Simulation summary

With HSE03, we obtain for a nanosheet of SnBiSbTe4 (R3m) (1 layer) (remark: doubtful) an EA of 4.34 eV.
Calculations on a (010)-oriented surface of GaAl3PAs3 (Cm) (4.0 Å film) with HSE06@PBE yield an EA of 3.44 eV.
Calculations on a (010)-oriented surface of ordered In0.8Ga0.2Sb (Cm) (9.3 Å film) with PBE yield an EA of 3.90 eV.
Calculations on a nanosheet of HfSe2 with HSE06@PBE yield an EA of 5.15 eV.
With PBE, we obtain for a (100)-oriented surface of ordered K0.8Na0.2Cl (C2/m) (12.8 Å film) an EA of 1.10 eV.
With HSE06@PBE, we obtain for a (11-20)-oriented surface of Na2HCl (R-3m) (5.6 Å film) an EA of 1.33 eV.
With r2SCAN+rVV10, we obtain for a (11-20)-oriented surface of ZnSnAs2 (P3m1) (8.4 Å film) an EA of 4.49 eV.
With LDA, we obtain for a sheet of W2SeTe3 (remark: doubtful) an EA of 4.64 eV.